compound	space group	functional	volume [Å³/atom]
rhombohedral Rb4CsH5	R-3m, No. 166	PET-MAD-S 1.6 (machine-learned potential)	27.7
trigonal Cd3Hg5S7Se	P3m1, No. 156	PET-OMat-S (machine-learned potential)	27.1